First-principles data

crystal  symmetry  system  theory  remark  highest phonon wavenumber at q = 0 (without LO–TO splitting) [cm⁻¹]
Ba3Ti2S6  I4/mmm  +0.5% biaxial strain in the (001) plane  DFT-r2SCAN  doubtful; without LO-TO splitting  381